{"formula": "LaSc₂O₄", "sg": "Cmcm", "case": "Vac_O[0]", "xc": "r²SCAN", "total magnetic moment difference (cell with one vacancy minus perfect cell) [μB]": 0.00}
{"formula": "WPd₃", "sg": "P6₃/mmc", "case": "treated as non-magnetic", "xc": "r²SCAN", "elastic shear modulus [GPa]": 89.3, "Young modulus [GPa]": 238}
{"formula": "TiRh₃Al₂", "sg": "Cmme", "xc": "r²SCAN", "magnetization M [μB per atom]": 0.0}
{"formula": "AcB₆", "sg": "P6̄m2", "xc": "r²SCAN", "remark": "the magnetic order is undecided", "magnetization M [μB per atom]": 0.0}